* reaction MoHCp(CO)3* + H* → MoCp(CO)3* + H2* on Mo(110) precovered with 11.4 H per nm², 1.75 nm² cell: harmonic transition-state theory on RPBE//rev-vdW-DF2 (remark: it may split as it lands; the barrier may be far too high, as the path may not begin at the reactant's lowest pose; only an estimate, as no saddle converged; may be too fast, as any rise to the separated fragments isn't counted) lg(kf/s⁻¹) at 200 °C, site-normalised, unit coverages 3.7, lg(kf/s⁻¹) at 300 °C, site-normalised, unit coverages 5.2, lg(kf/s⁻¹) at 400 °C, site-normalised, unit coverages 6.2
* reaction Ta(CH3)3Cl2* → Ta(CH2)(CH3)2Cl2* + H* on Al-terminated Al3Ta(110) precovered with 5.0 C2H5 per nm², 1.4 nm² cell: harmonic transition-state theory on rev-vdW-DF2 (remark: this method missed its lab check on clean surfaces' barriers; the layer rearranges into a higher form than its reference, and a lower one may exist; a lower path may have been missed; may be too fast, as any rise to the separated fragments isn't counted) 200 °C forward rate constant, log10(k/s⁻¹) -8.5, 300 °C forward rate constant, log10(k/s⁻¹) -5.0, 400 °C forward rate constant, log10(k/s⁻¹) -2.6, log10 of the reactive sticking probability at 300 °C, assuming no blocking by the layer -18.9
* the reaction IrCl3* → IrCl2* + Cl* on Ir(111) precovered with 15.5 Zn per nm², 1.03 nm² cell: harmonic transition-state theory on optB88-vdW//rev-vdW-DF2 (remark: the same calculation in rev-vdW-DF2 missed its lab check on clean surfaces' barriers; it may split as it lands; may be too fast, as any rise to the separated fragments isn't counted) 200 °C forward rate constant, log10(k/s⁻¹) 11.2, 300 °C forward rate constant, log10(k/s⁻¹) 11.5, 400 °C forward rate constant, log10(k/s⁻¹) 11.6
* adsorbed CH3CH(CH3)OH → adsorbed CH3C(CH3)OH + adsorbed H on Ru(0001) bearing 3.1 Me-amd ligands per nm², 1.59 nm² cell, Me-amd: N,N'-dimethylacetamidinate: harmonic transition-state theory on rev-vdW-DF2 (remark: this method missed its lab check on clean surfaces' barriers; the barrier may be too high, as the path starts above the reactants' lowest state; may be too fast, as any rise to the separated fragments isn't counted) 200 °C forward rate constant, log10(k/s⁻¹) -4.7, 300 °C forward rate constant, log10(k/s⁻¹) -2.0, 400 °C forward rate constant, log10(k/s⁻¹) -0.2, log10 of the reactive sticking probability at 300 °C, assuming no blocking by the layer -14.8
* decomposition of *CH2CH to *CH2 and *CH over ScSi(010) terminated by both Sc and Si (lattice constants c < a < b): harmonic transition-state theory on optB88-vdW//rev-vdW-DF2 (remark: the same calculation in rev-vdW-DF2 missed its lab check on barriers) 200 °C forward rate constant, log10(k/s⁻¹) -4.0, 300 °C forward rate constant, log10(k/s⁻¹) -1.0, 400 °C forward rate constant, log10(k/s⁻¹) 1.0, log₁₀(k_−1/s⁻¹), reverse step, per site with θ = 1 for each reacting adsorbate, T = 300 °C 2.8
* Rh(acac)(CO)2* → Rh(CH3C(O)CHC(CH2)O)(CO)2* + H* on Rh(211) with a NH precoverage of 7.9 per nm², 1.78 nm² cell, acac: acetylacetonate: harmonic transition-state theory on r2SCAN+rVV10//rev-vdW-DF2 (remark: the same calculation in rev-vdW-DF2 missed its lab check on clean surfaces' barriers; the slab's lower magnetic state isn't used; may be too fast, as any rise to the separated fragments isn't counted) 200 °C forward rate constant, log10(k/s⁻¹) -1.3, 300 °C forward rate constant, log10(k/s⁻¹) 1.1, 400 °C forward rate constant, log10(k/s⁻¹) 2.7, log10 of the reactive sticking probability at 300 °C, assuming no blocking by the layer 0.0
* reaction Ru(EtCp)2* → Ru(cyclo[C(CH2CH2)CHCHCHCH])(EtCp)* + H* on Al/Ru-terminated RuAl(110): harmonic transition-state theory on r2SCAN+rVV10//rev-vdW-DF2 (remark: the same calculation in rev-vdW-DF2 missed its lab check on barriers; the slab's lower magnetic state isn't used) 200 °C forward rate constant, log10(k/s⁻¹) 6.3, 300 °C forward rate constant, log10(k/s⁻¹) 7.4, 400 °C forward rate constant, log10(k/s⁻¹) 8.1, log10 of the reaction probability per gas-surface collision at 300 °C 0.0
* the reaction AlH(CH3)2* → Al(CH3)2* + H* on Al-terminated θ-CuAl2(001) precovered with 9.6 Cl per nm², 1.46 nm² cell: harmonic transition-state theory on RPBE//rev-vdW-DF2 (remark: the surface itself rearranges; the layer rearranges into a higher form than its reference, and a lower one may exist; the layer has a lower arrangement that the search missed; may include a further rebuilding of the surface) 200 °C forward rate constant, log10(k/s⁻¹) 9.9, 300 °C forward rate constant, log10(k/s⁻¹) 10.3, 400 °C forward rate constant, log10(k/s⁻¹) 10.6